Computed values

crystal	symmetry	system	functional	volume [Å³/atom]
CdZn3Be2Se2Te4	C2	-2% uniaxial strain along [100]	r2SCAN	25.4